Simulation summary

crystal	space group	functional	mean atomic volume [A^3/atom]
As1 La2 Te1	#123	r2SCAN+rVV10	31.6